Computed values

Task: estimate the r²SCAN+rVV10 result for Ba3BiO (Pm-3m).
Answer: mean atomic volume 31.7 A^3/atom

Q: What does r²SCAN+rVV10 give for CdEr$_4$S$_7$ (No. 8)?
A: The mean atomic volume is 21.7 A^3/atom.

Task: estimate the r²SCAN+rVV10 result for HgCu$_2$SiSe$_3$S (No. 8).
Answer: mean atomic volume 21.3 A^3/atom

Task: estimate the HSE06 hybrid DFT result for WSeCl$_3$ (No. 12).
Answer: mean atomic volume 29.7 A^3/atom